Calculated properties

* amorphous TiO2 with 4.1 OH/nm², reaction O-[C3H9Si]* + Hf(NMe2)4 → O-Hf(NMe2)3* + [C3H9Si]NMe2 (Hf(NMe2)4 = tetrakis(dimethylamido)hafnium) at a full inhibitor layer of (dimethylamino)trimethylsilane (bound by SiMe3(NMe2) + H* → SiC3H9* + C2H7N; 3.4 per nm²), less one molecule per cell,, 1.46 nm² slab cell, gas phase at 10 Pa: transition-state theory on r2SCAN+rVV10 (remark: not checked against measurements; an unconfirmed saddle; one patch of a glass that a learned potential made; with estimated vibrations) log10 of the net rate per site in s⁻¹, ignoring competing reactions (150 °C) -18.7, log10 of the net rate per site in s⁻¹, ignoring competing reactions (250 °C) -16.3, log10 of the net rate per site in s⁻¹, ignoring competing reactions (350 °C) -14.7
* amorphous Al2O3 with 7.2 OH/nm², Mo(CO)6 adsorbed on a full inhibitor layer of benzotriazole (bound by benzotriazole + OH* → C6H4N3* + H2O; 3.6 per nm²), 1.11 nm² supercell: transition-state theory on optB88-vdW//r2SCAN+rVV10 (remark: not checked against measurements; one patch of a glass that a learned potential made; the slab has a lower form; with estimated vibrations) Arrhenius activation energy of molecular desorption (250 °C) 0.64 eV, log10 of the rate constant of molecular desorption in s⁻¹ (150 °C) 8.7, log10 of the rate constant of molecular desorption in s⁻¹ (250 °C) 10.2, log10 of the rate constant of molecular desorption in s⁻¹ (350 °C) 11.2
* W (space group Im-3m), I interstitial defect, at 1 bar I2, assuming no compound formation: r2SCAN (remark: not checked against measurements; the small cell strains the interstitial, raising its energy) log10 of the solubility in I atoms per host atom (100 °C) -203.8, log10 of the solubility in I atoms per host atom (400 °C) -115.0, log10 of the solubility in I atoms per host atom (800 °C) -73.7
* (0001) face of ruthenium with 25% of its hcp hollows filled by oxygen in a 2×2 superstructure, Ti atom (bonded to 4 I, and to O and 2 Ru of the surface) of intact adsorbed TiI4, surface coverage 0.99 nm⁻²: PBEsol ΔSCF on r2SCAN+rVV10 geometries (remark: not checked against measurements; partly dissociated, with a bond stretched by over 18%; at best metastable, as a reacted form is lower; a bond of the surface opens; less sure for a transition metal in a compound) core-level Ti 2p3/2 binding-energy shift (relative to Ti bonded to 4 I in gaseous titanium tetraiodide, after adding the adsorbate-free surface's work function) -2.69 eV
* O-Mo(NMe2)3* on amorphous SiO2 (4.1 OH nm⁻²) formed from Mo(NMe2)4 and O-H* by HNMe2 elimination, reaction Mo(NMe2)3* + H2 → MoH(NMe2)2* + HNMe2, 1.45 nm² supercell: optB88-vdW//r2SCAN+rVV10 (remark: not checked against measurements; a structure isn't fully relaxed; one patch of a glass that a learned potential made; the adsorbed molecule has a nearly broken bond; the slab has a lower form) activation barrier (from the adsorbed state) 1.08 eV
* a-InGaZnO (In:Ga:Zn = 1:3:2), In atom (neighbours O at 2.10, 2.10, 2.10, 2.15 and 2.27 Å; nearest metal Ga at 2.98 Å; 4.73 Å from the defect) at an O vacancy (charge +1; the missing O was bonded to 1 In and 2 Ga; nearest metals In at 2.1 Å, Ga at 2.1 Å, Ga at 2.8 Å, Ga at 3.2 Å and Ga at 3.3 Å): r2SCAN (remark: not checked against measurements; a learned potential made the glass; it may ionize in a larger cell; this method's Ga and In couplings were 30 to 70% too small in two measured radicals; the isotropic part lacks core polarization; this form is never the stable one in HSE06) isotropic ¹¹⁵In hyperfine coupling 292 MHz, principal ¹¹⁵In hyperfine value (smallest in size) 288 MHz, principal ¹¹⁵In hyperfine value (middle in size) 289 MHz, principal ¹¹⁵In hyperfine value (largest in size) 299 MHz
* the reaction N2* → 2 N* on Rh(211): harmonic transition-state theory on rev-vdW-DF2 (remark: this method missed its lab check on barriers) log10 of the forward rate constant in s⁻¹ (200 °C) -0.6, log10 of the forward rate constant in s⁻¹ (300 °C) 1.4, log10 of the forward rate constant in s⁻¹ (400 °C) 2.9, log10 of the backward rate constant in s⁻¹ (300 °C, per site at unit coverages) -1.1, log10 of the reaction probability per collision from the gas (300 °C) -6.7
* dissociation of adsorbed COH into adsorbed CO and H on the Al/Ir-terminated IrAl(110) surface: rev-vdW-DF2 (remark: not checked against measurements) reaction energy (each species adsorbed separately) -1.50 eV
* antipolar Pbca phase of ZrO2 with Al substituted on 6.25% of the cation sites and 1.56% of the O sites vacant for charge compensation, lattice-matched to the polar phase's (111) plane under -2% biaxial strain, own minimum-energy orientation, cation disorder from a single Zr30Al2O63 SQS: HSE06 on r2SCAN+rVV10 geometries (remark: not checked against measurements) calculated band gap (counting any defect levels) 5.33 eV
* low-density non-crystalline InGaZnO4 (mass density 5.53 g/cm³), O atom (bonded to 4 In; 3.28 Å from the defect) at an O vacancy holding one H (charge +1; as H on metal; the missing O was bonded to 2 In, 1 Ga and 1 Zn; nearest metals Ga at 1.7 Å, Zn at 2.0 Å, In at 2.6 Å, In at 2.9 Å and Ga at 3.2 Å): LAK on r2SCAN geometries (remark: such values missed their lab check; a learned potential made the glass) quadrupole coupling C_Q of ¹⁷O 2.51 MHz
* gaseous LaCl(NCO), name: chloro(isocyanato)lanthanum: ωB97M-V//ωB97X-D3(BJ) (remark: not checked against measurements) adiabatic ionization energy 5.72 eV
* [Zr(OH)(H2O)6]³⁺(aq), pentagonal bipyramid, spin multiplicity 1: B3LYP-D4/C-PCM with no outer waters O-H bond length of the most positive H 0.974 Å, zero-point energy 420.7 kJ/mol, coordination number of Zr 7